{"formula": "clean GaAs (111)A substrate with the (2×2) surface structure", "case": "reaction H2S(g) → SH* + H* (dissociative adsorption; SH goes to the Ga atom and H to the As atom) at two bonded surface atoms (bare Ga and bare As), 1.66 nm² simulation cell", "xc": "r2SCAN+rVV10", "S-Ga distance at the transition state (a bond that the reaction forms) [Å]": 2.41, "H-As distance at the transition state (a bond that the reaction forms) [Å]": 1.69, "S-H distance at the transition state (a bond that the reaction breaks) [Å]": 1.86, "lower bound on the transition state's imaginary frequency [cm-1]": 733}